Calculated properties

1. LaY₂S₃ [P3̄m1]: r2SCAN plasma frequency ωp 5.65 eV, r.m.s. Fermi speed 7.55 ×10⁵ m/s, figure of merit ρ0λ 12.5 ×10⁻¹⁶ Ω m², lowest Drude plasma frequency 5.53 eV, maximum plasma energy ħω_p 5.89 eV, ρλ along the most favorable axis 11.7 ×10⁻¹⁶ Ω m²